We ran hybrid DFT (HSE06) on Sr2TiSnO6 (space group Fm-3m) (remark: doubtful: it includes the strain energy of another functional's geometry) and found that its energy of mixing ΔE_mix (reference states: SrTiO3 and SrSnO3, both in space group Pm-3m) is -1.794 meV/atom.